First-principles data

amorphous InGaZnO4 of low density (5.53 g/cm³), In atom (bonded to 6 O; 3.96 Å from the defect) at interstitial H (charge +1; as a hydroxyl; nearest metals In at 2.6 Å, In at 2.6 Å, Zn at 2.8 Å, Ga at 3.0 Å and Ga at 3.0 Å)
functional: r²SCAN
remark: not checked against measurements; a learned potential made the glass; without the cell's charged background, about 0.2 eV higher per unit of positive charge; with the core hole its sign may differ
initial-state chemical shift of the In 1s binding energy from its mean in the defect-free film: 0.43 eV
ΔEB(In 1s, initial state) with respect to the same site in the defect-free cell: 0.09 eV